DFT results

CuGaW₂O₈ (space group P2, #3), -4.5% biaxial strain in the (001) plane, other dimensions held by DFT (PBE) => energy relative to the unstrained cell 56.02 meV/atom, mean in-plane stress, positive in tension -19.77 GPa
Fe₃Co₃Pd₂Ni₄ (space group Cm, #8), +2.4% uniaxial strain along [100] by SevenNet-l3i5 (machine-learned potential) => energy relative to the unstrained cell 3.910 meV/atom, uniaxial stress, positive in tension 4.394 GPa
RuPtCu₂Al₈ (space group C222, #21), -0.75% biaxial strain in the (001) plane by PET-MAD-S 1.6 (machine-learned potential) => energy relative to the unstrained cell 0.965 meV/atom, mean in-plane stress, positive in tension -1.378 GPa
CoNi₂Si₆ (space group P-3m1, #164), +2.4% uniaxial strain along [0001], other dimensions held by GFN1-xTB (tight binding) => energy relative to the unstrained cell 4.367 meV/atom, uniaxial stress, positive in tension 3.394 GPa
As₂S₃, free-standing 2D crystal, +1% uniaxial strain in its plane, at right angles to a shortest lattice vector by DFT (PBEsol) => energy relative to the unstrained cell 0.476 meV/atom, uniaxial stress, positive in tension 0.350 N/m
orthorhombic LaScO₃ (space group Pnma, #62), +1.2% biaxial strain in the (001) plane by DFT (PBE) => energy relative to the unstrained cell 2.866 meV/atom, mean in-plane stress, positive in tension 2.901 GPa
HfTiZr2O8 (space group I-42m), +2.25% biaxial strain in the (001) plane, other dimensions held by PET-OMat-S (machine-learned potential) => energy relative to the unstrained cell 18.05 meV/atom, mean in-plane stress, positive in tension 10.93 GPa
ordered MoSe₀.₅Te₁.₅ (space group P3m1, #156), -1% uniaxial strain along [0001] by rVV10 => energy relative to the unstrained cell 0.405 meV/atom, uniaxial stress, positive in tension -0.530 GPa
WTe₂, free-standing 2D crystal, +3% biaxial strain in its plane by DFT (PBEsol) => energy relative to the unstrained cell 20.62 meV/atom, mean in-plane stress, positive in tension 2.994 N/m
CdGa₂GeN₄ (space group I-4, #82), +0.75% biaxial strain in the (001) plane by SevenNet-l3i5 (machine-learned potential) => energy relative to the unstrained cell 0.872 meV/atom, mean in-plane stress, positive in tension 1.458 GPa
TiAlO3 (space group R3c), +3% uniaxial strain along [1-100] by SevenNet-l3i5 (machine-learned potential) => energy relative to the unstrained cell 5.818 meV/atom, uniaxial stress, positive in tension 6.407 GPa
Sr₂ZrSnO₆ (space group I4/m, #87), -1.6% biaxial strain in the (100) plane by rigid-ion Morse (force field) => energy relative to the unstrained cell 7.195 meV/atom, mean in-plane stress, positive in tension -5.378 GPa
ordered Ga₀.₂Al₀.₈As (space group Imm2, #44), +1% uniaxial strain along [001] by PET-MAD-S 1.6+D3(BJ) (machine-learned potential) => energy relative to the unstrained cell 0.508 meV/atom, uniaxial stress, positive in tension 0.726 GPa
GaInO₃ (space group R3c, #161), +3% biaxial strain in the (0001) plane, other dimensions held by CHGNet 0.3.0+D3(BJ) (machine-learned potential) => energy relative to the unstrained cell 24.70 meV/atom, mean in-plane stress, positive in tension 10.69 GPa
SiO₂ (space group P6₃22, #182), +2.4% biaxial strain in the (10-10) plane by non-SCC DFTB (tight binding) => energy relative to the unstrained cell 10.03 meV/atom, mean in-plane stress, positive in tension 4.454 GPa
Sr₂SnTiO₆ (space group Fm-3m, #225), +2.4% uniaxial strain along [110] by rigid-ion Morse (force field) => energy relative to the unstrained cell 5.281 meV/atom, uniaxial stress, positive in tension 5.478 GPa
In₂SiGeO₇ (space group Cm, #8), -1.6% uniaxial strain along [001] by DFT (PBEsol) => energy relative to the unstrained cell 1.411 meV/atom, uniaxial stress, positive in tension -2.082 GPa
Fe₃Co₂Mn (space group P-3m1, #164), +0.5% biaxial strain in the (0001) plane by MEAM (force field) => energy relative to the unstrained cell 0.752 meV/atom, mean in-plane stress, positive in tension 2.037 GPa
ordered Hf₀.₅Ti₀.₅O₂ (space group Pc, #7), -0.75% uniaxial strain along [001] by r2SCAN meta-GGA => energy relative to the unstrained cell 0.698 meV/atom, uniaxial stress, positive in tension -2.527 GPa
ordered Sc₀.₅In₀.₂₅Al₀.₂₅N (space group R-3m, #166), -1.2% biaxial strain in the (0001) plane by PET-OMat-S+D3(BJ) (machine-learned potential) => energy relative to the unstrained cell 4.686 meV/atom, mean in-plane stress, positive in tension -5.962 GPa
ordered GeS₀.₂₅Se₀.₇₅ (space group Pm, #6), -1% biaxial strain in the (001) plane by rev-vdW-DF2 => energy relative to the unstrained cell 1.570 meV/atom, mean in-plane stress, positive in tension -1.039 GPa
Pb2HfTiO6 (space group I4/m), -1.6% biaxial strain in the (001) plane by DFT (PBE) => energy relative to the unstrained cell 6.012 meV/atom, mean in-plane stress, positive in tension -4.607 GPa
hexagonal Pt₂Si, -1.2% biaxial strain in the (0001) plane by MACE-MPA-0 (machine-learned potential) => energy relative to the unstrained cell 3.511 meV/atom, mean in-plane stress, positive in tension -3.185 GPa
alpha-Zn3P2 (space group P42/nmc), -3% uniaxial strain along [110] by MACE-MPA-0+D3(BJ) (machine-learned potential) => energy relative to the unstrained cell 2.804 meV/atom, uniaxial stress, positive in tension -1.601 GPa